Computed values

alpha-Al2O3 in R-3c, Si on Al's site next to Y on Al's site, in its lowest form at each charge / DFT-r2SCAN (remark: not checked against measurements) / lowest eigenvalue of the elastic dipole tensor in charge state -1, with the Fermi level at the VBM (positive for lattice expansion) 28.9 eV / elastic dipole tensor, middle principal component, q = -1, EF at VBM, positive if the defect expands the lattice 43.0 eV / highest elastic dipole principal value for the defect with charge -1, Fermi level at the top of the valence band (expansion positive) 43.0 eV
baddeleyite (O2Zr), aluminum dopant on a zirconium site next to a carbon dopant on an oxygen site (AlZr–CO), in its lowest form at each charge / DFT-HSE06 (remark: not checked against measurements) / lowest eigenvalue of the elastic dipole tensor in charge state +3, with the Fermi level at the VBM (positive for lattice expansion) 0.6 eV / elastic dipole tensor, middle principal component, q = +3, EF at VBM, positive if the defect expands the lattice 6.5 eV / highest elastic dipole principal value for the defect with charge +3, Fermi level at the top of the valence band (expansion positive) 12.6 eV
HfZrO4 in Pc, C on O's site next to Ga on Hf's site, an ordered alloy, in its lowest form at each charge / DFT-HSE06 (remark: not checked against measurements) / lowest eigenvalue of the elastic dipole tensor in charge state +3, with the Fermi level at the VBM (positive for lattice expansion) 0.5 eV / elastic dipole tensor, middle principal component, q = +3, EF at VBM, positive if the defect expands the lattice 7.1 eV / highest elastic dipole principal value for the defect with charge +3, Fermi level at the top of the valence band (expansion positive) 23.5 eV
rhombohedral AlLaO3 in No. 167, hafnium dopant on an aluminum site next to a strontium dopant on a lanthanum site (HfAl–SrLa), in its lowest form at each charge / DFT-HSE06 (remark: rough, as the host's stress is far from linear; the supercell may bias an open shell's anisotropy; not checked against measurements) / lowest eigenvalue of the elastic dipole tensor in charge state +2, with the Fermi level at the VBM (positive for lattice expansion) 16.2 eV / elastic dipole tensor, middle principal component, q = +2, EF at VBM, positive if the defect expands the lattice 21.6 eV / highest elastic dipole principal value for the defect with charge +2, Fermi level at the top of the valence band (expansion positive) 28.6 eV
monoclinic HfO2 in No. 14, nitrogen dopant on an oxygen site next to a nitrogen dopant on an oxygen site (NO–NO), in its lowest form at each charge / DD-r2SCAN (remark: not checked against measurements) / lowest eigenvalue of the elastic dipole tensor in charge state +4, with the Fermi level at the VBM (positive for lattice expansion) 1.8 eV / elastic dipole tensor, middle principal component, q = +4, EF at VBM, positive if the defect expands the lattice 12.6 eV / highest elastic dipole principal value for the defect with charge +4, Fermi level at the top of the valence band (expansion positive) 20.0 eV
C in No. 227, substitutional boron next to substitutional germanium (BC–GeC), in its lowest form at each charge / DFT-HSE06 / lowest eigenvalue of the elastic dipole tensor in charge state 0 (positive for lattice expansion) 27.5 eV / middle principal value of the elastic dipole tensor Pij at q = 0 (positive = expands the crystal) 39.5 eV / maximum eigenvalue of the elastic dipole tensor Pij for q = 0 (positive = expansive) 39.5 eV
zinc-blende AsGa in No. 216, scandium dopant on a gallium site next to a vacant gallium site (ScGa–VGa), in the lowest form on its migration path / DFT-PBEsol (remark: a rival form or path lies close; the same calculation in r2SCAN missed its lab check) / lowest eigenvalue of the elastic dipole tensor in charge state -3, with the Fermi level at the VBM (positive for lattice expansion) -5.0 eV / elastic dipole tensor, middle principal component, q = -3, EF at VBM, positive if the defect expands the lattice -3.8 eV / highest elastic dipole principal value for the defect with charge -3, Fermi level at the top of the valence band (expansion positive) -3.4 eV
quartz (O2Si) in No. 154, oxygen–silicon divacancy (VO–VSi), in its lowest form at each charge / HSEsol (remark: depends on the cell's size; not checked against measurements) / lowest eigenvalue of the elastic dipole tensor in charge state -2, with the Fermi level at the VBM (positive for lattice expansion) -35.9 eV / elastic dipole tensor, middle principal component, q = -2, EF at VBM, positive if the defect expands the lattice -19.6 eV / highest elastic dipole principal value for the defect with charge -2, Fermi level at the top of the valence band (expansion positive) 4.0 eV
w-AlN, germanium dopant on an aluminum site next to a germanium dopant on an aluminum site (GeAl–GeAl), in its lowest form at each charge / DFT-HSE06 (remark: not checked against measurements) / lowest eigenvalue of the elastic dipole tensor in charge state 0 (positive for lattice expansion) 6.4 eV / middle principal value of the elastic dipole tensor Pij at q = 0 (positive = expands the crystal) 7.6 eV / maximum eigenvalue of the elastic dipole tensor Pij for q = 0 (positive = expansive) 19.5 eV
wurtzite GaN, lithium dopant on a gallium site next to a manganese dopant on a gallium site (LiGa–MnGa), in its lowest form at each charge / DFT-HSE06 (remark: not checked against measurements) / lowest eigenvalue of the elastic dipole tensor in charge state -1, with the Fermi level at the VBM (positive for lattice expansion) -1.4 eV / elastic dipole tensor, middle principal component, q = -1, EF at VBM, positive if the defect expands the lattice -0.2 eV / highest elastic dipole principal value for the defect with charge -1, Fermi level at the top of the valence band (expansion positive) 3.7 eV
HfSiO4 in I41/amd, Al on Si's site next to interstitial H, in its lowest form at each charge / HSEsol (remark: the pair may not be bound; not checked against measurements) / lowest eigenvalue of the elastic dipole tensor in charge state -2, with the Fermi level at the VBM (positive for lattice expansion) 6.8 eV / elastic dipole tensor, middle principal component, q = -2, EF at VBM, positive if the defect expands the lattice 10.5 eV / highest elastic dipole principal value for the defect with charge -2, Fermi level at the top of the valence band (expansion positive) 27.2 eV
β-Ga2O3 in C2/m, Ge on Ga's site next to Zn on Ga's site, in its lowest form at each charge / DFT-HSE06 (remark: the pair may not be bound; the supercell may bias an open shell's anisotropy; not checked against measurements) / lowest eigenvalue of the elastic dipole tensor in charge state +2, with the Fermi level at the VBM (positive for lattice expansion) 1.2 eV / elastic dipole tensor, middle principal component, q = +2, EF at VBM, positive if the defect expands the lattice 6.9 eV / highest elastic dipole principal value for the defect with charge +2, Fermi level at the top of the valence band (expansion positive) 6.9 eV
beta-N4Si3, carbon dopant on a nitrogen site next to a germanium dopant on a silicon site (CN–GeSi), in its lowest form at each charge / DD-r2SCAN (remark: not checked against measurements) / lowest eigenvalue of the elastic dipole tensor in charge state +1, with the Fermi level at the VBM (positive for lattice expansion) -7.0 eV / elastic dipole tensor, middle principal component, q = +1, EF at VBM, positive if the defect expands the lattice 14.5 eV / highest elastic dipole principal value for the defect with charge +1, Fermi level at the top of the valence band (expansion positive) 15.8 eV
diamond cubic Si in Fd-3m, S on Si's site next to Sb on Si's site, in its lowest form at each charge / DD-r2SCAN / lowest eigenvalue of the elastic dipole tensor in charge state 0 (positive for lattice expansion) 2.8 eV / middle principal value of the elastic dipole tensor Pij at q = 0 (positive = expands the crystal) 2.8 eV / maximum eigenvalue of the elastic dipole tensor Pij for q = 0 (positive = expansive) 12.7 eV
α-Ge, substitutional boron next to substitutional bismuth (BGe–BiGe), in its lowest form at each charge / DFT-r2SCAN / lowest eigenvalue of the elastic dipole tensor in charge state 0 (positive for lattice expansion) -3.1 eV / middle principal value of the elastic dipole tensor Pij at q = 0 (positive = expands the crystal) -3.1 eV / maximum eigenvalue of the elastic dipole tensor Pij for q = 0 (positive = expansive) -1.0 eV
CuAu-I ordered InGaAs2 in P-4m2, Zn on Ga's site next to a vacancy of As, an ordered alloy, in its lowest form at each charge / DFT-HSE06 (remark: not checked against measurements) / lowest eigenvalue of the elastic dipole tensor in charge state +2, with the Fermi level at the VBM (positive for lattice expansion) 5.5 eV / elastic dipole tensor, middle principal component, q = +2, EF at VBM, positive if the defect expands the lattice 8.9 eV / highest elastic dipole principal value for the defect with charge +2, Fermi level at the top of the valence band (expansion positive) 14.2 eV
O4SiZr in No. 141, lanthanum dopant on a zirconium site next to a vacant oxygen site (LaZr–VO), in its lowest form at each charge / DFT-HSE06 (remark: the supercell may bias an open shell's anisotropy; not checked against measurements) / lowest eigenvalue of the elastic dipole tensor in charge state -2, with the Fermi level at the VBM (positive for lattice expansion) 15.1 eV / elastic dipole tensor, middle principal component, q = -2, EF at VBM, positive if the defect expands the lattice 22.7 eV / highest elastic dipole principal value for the defect with charge -2, Fermi level at the top of the valence band (expansion positive) 29.2 eV
Cu2O in No. 224, sulfur interstitial (S(i)), in the lowest form on its migration path / DFT-r2SCAN (remark: a rival form or path lies close; the supercell may bias an open shell's anisotropy; depends on the cell's size; not checked against measurements) / lowest eigenvalue of the elastic dipole tensor in charge state 0 (positive for lattice expansion) 13.4 eV / middle principal value of the elastic dipole tensor Pij at q = 0 (positive = expands the crystal) 15.0 eV / maximum eigenvalue of the elastic dipole tensor Pij for q = 0 (positive = expansive) 16.2 eV
4H-CSi, aluminum dopant on a silicon site next to the oxygen interstitial (Al(Si)–O(i)), in its lowest form at each charge / DD-r2SCAN (remark: not checked against measurements) / lowest eigenvalue of the elastic dipole tensor in charge state +1, with the Fermi level at the VBM (positive for lattice expansion) 10.5 eV / elastic dipole tensor, middle principal component, q = +1, EF at VBM, positive if the defect expands the lattice 15.0 eV / highest elastic dipole principal value for the defect with charge +1, Fermi level at the top of the valence band (expansion positive) 29.4 eV
zinc-blende InP in F-43m, Be on In's site next to N on P's site, in its lowest form at each charge / DFT-HSE06 / lowest eigenvalue of the elastic dipole tensor in charge state +2, with the Fermi level at the VBM (positive for lattice expansion) 3.3 eV / elastic dipole tensor, middle principal component, q = +2, EF at VBM, positive if the defect expands the lattice 6.7 eV / highest elastic dipole principal value for the defect with charge +2, Fermi level at the top of the valence band (expansion positive) 11.3 eV
cubic Y2O3 in Ia-3, Si on Y's site next to interstitial O, in its lowest form at each charge / DFT-HSE06 (remark: not checked against measurements) / lowest eigenvalue of the elastic dipole tensor in charge state +1, with the Fermi level at the VBM (positive for lattice expansion) -6.8 eV / elastic dipole tensor, middle principal component, q = +1, EF at VBM, positive if the defect expands the lattice -2.6 eV / highest elastic dipole principal value for the defect with charge +1, Fermi level at the top of the valence band (expansion positive) 0.9 eV
rutile GeO2 in No. 136, sulfur interstitial (S(i)), in the lowest form on its migration path / DFT-PBEsol (remark: a rival form or path lies close; not checked against measurements) / lowest eigenvalue of the elastic dipole tensor in charge state 0 (positive for lattice expansion) 16.8 eV / middle principal value of the elastic dipole tensor Pij at q = 0 (positive = expands the crystal) 24.9 eV / maximum eigenvalue of the elastic dipole tensor Pij for q = 0 (positive = expansive) 48.7 eV
sinoite (N2OSi2), aluminum dopant on a silicon site next to a boron dopant on a silicon site (AlSi–BSi), in its lowest form at each charge / DFT-r2SCAN (remark: the supercell may bias an open shell's anisotropy; not checked against measurements) / lowest eigenvalue of the elastic dipole tensor in charge state -1, with the Fermi level at the VBM (positive for lattice expansion) -2.3 eV / elastic dipole tensor, middle principal component, q = -1, EF at VBM, positive if the defect expands the lattice 1.1 eV / highest elastic dipole principal value for the defect with charge -1, Fermi level at the top of the valence band (expansion positive) 2.2 eV
rutile O2Sn, nitrogen dopant on an oxygen site next to an antimony dopant on a tin site (NO–SbSn), in its lowest form at each charge / DFT-HSE06 (remark: the supercell may bias an open shell's anisotropy; not checked against measurements) / lowest eigenvalue of the elastic dipole tensor in charge state +1, with the Fermi level at the VBM (positive for lattice expansion) -4.0 eV / elastic dipole tensor, middle principal component, q = +1, EF at VBM, positive if the defect expands the lattice 0.1 eV / highest elastic dipole principal value for the defect with charge +1, Fermi level at the top of the valence band (expansion positive) 3.6 eV
bixbyite In2O3 in Ia-3, Hf on In's site next to interstitial O, in its lowest form at each charge / DFT-r2SCAN (remark: not checked against measurements) / lowest eigenvalue of the elastic dipole tensor in charge state +1, with the Fermi level at the VBM (positive for lattice expansion) 4.6 eV / elastic dipole tensor, middle principal component, q = +1, EF at VBM, positive if the defect expands the lattice 5.8 eV / highest elastic dipole principal value for the defect with charge +1, Fermi level at the top of the valence band (expansion positive) 10.0 eV
cubic O3Sc2 in No. 206, nitrogen dopant on an oxygen site next to the hydrogen interstitial (N(O)–H(i)), in its lowest form at each charge / DFT-HSE06 (remark: not checked against measurements) / lowest eigenvalue of the elastic dipole tensor in charge state 0 (positive for lattice expansion) 1.5 eV / middle principal value of the elastic dipole tensor Pij at q = 0 (positive = expands the crystal) 3.3 eV / maximum eigenvalue of the elastic dipole tensor Pij for q = 0 (positive = expansive) 6.3 eV
hexagonal La2O3 in No. 164, yttrium dopant on a lanthanum site next to a vacant oxygen site (YLa–VO), in its lowest form at each charge / DFT-r2SCAN (remark: not checked against measurements) / lowest eigenvalue of the elastic dipole tensor in charge state 0 (positive for lattice expansion) -1.1 eV / middle principal value of the elastic dipole tensor Pij at q = 0 (positive = expands the crystal) -0.6 eV / maximum eigenvalue of the elastic dipole tensor Pij for q = 0 (positive = expansive) 0.1 eV